When HfPd2Al5 (I4/mmm) is calculated with DFT-r2SCAN, the states at the Fermi level per eV per atom of its element (Hf 5d) is 0.25, the states at the Fermi level per eV per atom of its element (Pd 4d) is 0.17 and the states at the Fermi level per eV per atom of its element (Al 3p) is 0.13.
We ran DFT-r2SCAN on Y$_{2}$NiAg$_{3}$ (Pmm2, orthorhombic) and found that its volume is 20.9 Å³ per atom.
When Mg6AuIn (P-6m2) is calculated with DFT-r2SCAN, the states at Fermi level with spin-orbit coupling is 0.29 per eV per atom.
We ran r²SCAN+rVV10 on AuBr2CsF (I4/mmm) and found that its distance to the next valence band is 1.01 eV.
We ran DFT-r2SCAN on ErPd3S4 (Pm-3n) and found that its absorption of a small sphere in water (400 to 700 nm) is 13 μm²/μm³ and its absorption of a small sphere in water (700 to 1350 nm) is 4.8 μm²/μm³.
We ran DFT-r2SCAN on NbMoIr$_{2}$ (P4/mmm, tetragonal) and found that its resistivity times mean free path along worst axis is 7.08 ×10⁻¹⁶ Ω m².
We ran r²SCAN+U on BaCu3Mn4O12 (Im-3) and found that its magnetic moment is 0.00 μB per atom.
When Na$_{17}$Al$_{5}$O$_{16}$ (Cm, monoclinic) is calculated with r²SCAN shifted to the HSE06 gap, the refractive index at long wavelengths is 1.56, the electronic permittivity is 2.43, the refractive index at 589 nm is 1.58, the birefringence at long wavelengths is 0.016, the birefringence at 589 nm is 0.018 and the Abbe number is 34.
When ScMgPt (Cmcm, orthorhombic) is calculated with DFT-r2SCAN, the volume is 18.6 Å³ per atom.
We ran r²SCAN+rVV10 on Cs$_{5}$In(P$_{2}$Se$_{6}$)$_{2}$ (P4$_{2}$/m, tetragonal) and found that its nearest neighbours (P–Se) is 2.13 Å, its nearest neighbours (In–Se) is 2.67 Å and its nearest neighbours (Cs–Se) is 3.64 Å.
We ran DFT-r2SCAN on CaCoNiAs2 (I-4m2) and found that its nearest neighbours (Co–As) is 2.35 Å, its nearest neighbours (Ni–As) is 2.35 Å and its nearest neighbours (Ca–As) is 3.12 Å.
We ran r²SCAN+rVV10 on C$_{4}$H$_{5}$IN$_{4}$O$_{2}$ (P$\bar{1}$, triclinic) and found that its elastic constant (C11) is 14.3 GPa, its elastic constant (C12) is 8.8 GPa, its elastic constant (C13) is 11.4 GPa, its elastic constant (C22) is 53.0 GPa, its elastic constant (C23) is 7.4 GPa and its elastic constant (C33) is 30.2 GPa.